Calculations on OsS2 in Pnnm with r2SCAN yield a shear modulus of 132 GPa and a Young's modulus of 319 GPa.

Calculations on VF2 in Pmn2_1 (temperature: 300) with Boltzmann equation in r²SCAN+U (remark: without scattering by spins) yield a mean lattice thermal conductivity at 300 K by the Boltzmann equation in r2SCAN+U of 7.70 W/(m K), a lattice thermal conductivity in r2SCAN+U at 300 K in the worst direction of 3.34 W/(m K) and a ratio of the lattice thermal conductivity in r2SCAN+U at 300 K in the best direction to that in the worst of 4.3.

Calculations on CoZnGa2 in I4/mmm (spin-paired calculation) with r²SCAN+rVV10 yield a formation energy of -0.01 eV/atom.

Calculations on BaB3C12N3H in P-6 with r2SCAN yield a density of 2.98 g/cm³, an energy above competing phases of 1 meV/atom, a cohesive energy of 6.92 eV/atom and a states at Fermi level of 0.10 per eV per atom.

With r²SCAN+U, we obtain for AlWO4 in Cmmm a density of 7.56 g/cm³ and an energy above competing phases of 7 meV/atom. In the lab, AlWO4 (C2/m) shows a density of 7.69 g/cm³ (single crystal).

Calculations on ThCoGe3 in I4mm with r2SCAN yield a formation energy of -0.50 eV/atom.

Calculations on LiTi4Ru6SnSb3 in R3m (spin-paired calculation) with r²SCAN+rVV10 yield a formation energy of -0.61 eV/atom.

With r²SCAN+rVV10, we obtain for PbSiF6 in P2/c a density of 6.06 g/cm³, an energy above competing phases of 18 meV/atom and a cohesive energy of 4.80 eV/atom.

With r2SCAN, we obtain for a (11-22)-oriented surface of Ti5Si3 in P6_3/mcm a work function of 3.91 eV. Experimentally, Ti5Si3 (P63/mcm) has a work function of 3.71 eV.

Calculations on AlSb in P6_3mc with DD-RSH-CAM with spin-orbit coupling yield a calculated excess of the least direct gap over the band gap by DD-RSH-CAM of 0.14 eV.

With r2SCAN, we obtain for Ti3S4 in P6_3/m a shear modulus of 55 GPa and a Young's modulus of 134 GPa.

With HSE06, we obtain for CdSiSb2 in I-42d a calculated band gap of 0.88 eV.

Calculations on IrBeB3 in Pmn2_1 with HSE06 yield a formation energy of -0.23 eV/atom.

Calculations on Zn2Si5O12 in P2_1 with HSE06 yield a calculated least direct gap of 5.81 eV.

With PBEsol, we obtain for the (10-10) surface of Y3Al5Si in P-62m a surface energy of 1.28 J/m2.

Calculations on Li2Cu5Zn5 in P3m1 with r2SCAN yield a formation energy of -0.13 eV/atom.